rhombohedral YScCS(11-20) surface in R3m, 7.1 Å film | r2SCAN+D3(BJ)-ATM | ionization energy: 3.53 eV